Rb2RuBrCl5 (space group I4mm) by r2SCAN+rVV10 shifted to the HSE06 gap -> n(0) 2.01, optical permittivity ε_opt 4.03, index of refraction n for 589 nm light 1.76, long-wavelength birefringence 0.060, optical anisotropy Δn (589 nm) 0.657, threshold energy for direct absorption of 1 per micrometer 1.78 eV
RbMnFeCl5 (space group C2/c) by r2SCAN+U+rVV10 shifted to the HSE06 gap -> n(0) 1.73, optical permittivity ε_opt 2.98, index of refraction n for 589 nm light 1.76, long-wavelength birefringence 0.026, optical anisotropy Δn (589 nm) 0.028, V-number 34
Ca10(PO4)6S (space group P-3) by r2SCAN shifted to the HSE06 gap -> n(0) 1.71, optical permittivity ε_opt 2.94, index of refraction n for 589 nm light 1.73, long-wavelength birefringence 0.010, optical anisotropy Δn (589 nm) 0.012, V-number 55
NaTlBeCl4 (space group P2_1/m) by r2SCAN+rVV10 shifted to the HSE06 gap -> n(0) 1.80, optical permittivity ε_opt 3.24, index of refraction n for 589 nm light 1.83, long-wavelength birefringence 0.046, optical anisotropy Δn (589 nm) 0.051, V-number 35
InGaSiF6 (space group P3m1) by r2SCAN shifted to the HSE06 gap -> n(0) 1.70, optical permittivity ε_opt 2.90, index of refraction n for 589 nm light 1.74, long-wavelength birefringence 0.015, optical anisotropy Δn (589 nm) 0.016, V-number 24
Na4SnSi2Se6 (space group C2) by r2SCAN shifted to the HSE06 gap -> n(0) 2.48, optical permittivity ε_opt 6.15, index of refraction n for 589 nm light 2.73, long-wavelength birefringence 0.152, optical anisotropy Δn (589 nm) 0.182, threshold energy for direct absorption of 1 per micrometer 2.56 eV
C18H12BeN2O2S2 (space group Aea2) by r2SCAN+rVV10 shifted to the HSE06 gap -> n(0) 1.92, optical permittivity ε_opt 3.70, index of refraction n for 589 nm light 2.04, long-wavelength birefringence 0.225, optical anisotropy Δn (589 nm) 0.220, V-number 8.7
Fr2ThF6 (space group P-62m) by r2SCAN shifted to the HSE06 gap with spin–orbit coupling -> n(0) 1.59, optical permittivity ε_opt 2.53, index of refraction n for 589 nm light 1.60, long-wavelength birefringence 0.019, optical anisotropy Δn (589 nm) 0.020, V-number 79
Cs3RbK4Br8 (space group R-3m) by r2SCAN+rVV10 shifted to the HSE06 gap -> n(0) 1.62, optical permittivity ε_opt 2.62, index of refraction n for 589 nm light 1.64, long-wavelength birefringence 0.004, optical anisotropy Δn (589 nm) 0.004, V-number 38
ordered CdTe0.8S0.2 (space group R3m) by r2SCAN+rVV10 shifted to the HSE06 gap -> n(0) 2.64, optical permittivity ε_opt 6.97, index of refraction n for 589 nm light 2.84, long-wavelength birefringence 0.030, optical anisotropy Δn (589 nm) 0.006, threshold energy for direct absorption of 1 per micrometer 1.22 eV
CaVO2 (space group R-3m) by r2SCAN+U shifted to the HSE06 gap -> n(0) 2.13, optical permittivity ε_opt 4.52, index of refraction n for 589 nm light 2.21, long-wavelength birefringence 0.083, optical anisotropy Δn (589 nm) 0.104, V-number 18
C5H5AgN2O2 (space group P2_1/c) by r2SCAN+rVV10 shifted to the HSE06 gap -> n(0) 1.78, optical permittivity ε_opt 3.18, index of refraction n for 589 nm light 1.81, long-wavelength birefringence 0.204, optical anisotropy Δn (589 nm) 0.216, V-number 37